Within DFT-PBEsol, TiNbCN in P4/mmm (remark: without LO-TO splitting) is found to have a top zone-centre optical mode of 606 1/cm.

nickeline (nickel arsenide) in P6_3/mmc (uniaxially strained by -1.5% along [0001]) was studied in CHGNet 0.3.0 (machine-learned potential) (remark: without LO-TO splitting), where its top zone-centre optical mode equals 200 1/cm.